Computed values

W diffusion along the coincidence interface of Ru(0001) with Ta-terminated WC-type TaN(0001), 16:13 coincidence cell, rotation angle 13.9°, TaN strained by 2.2% and 2.2% by RPBE (remark: the same calculation in r2SCAN missed its lab check; an idealized interface; metastable, as the host can rebuild around the defect) → migration barrier of the pair of substitutional W and a vacancy on Ru sites (along [2-1-10]) 2.64 eV, migration barrier of the pair of substitutional W and a vacancy on Ru sites (along [01-10]) 2.64 eV